First-principles data

PBE gives HfSn3O8 (P2/m) an average Sn-site bond length (6 nearest neighbors) of 2.095 Å.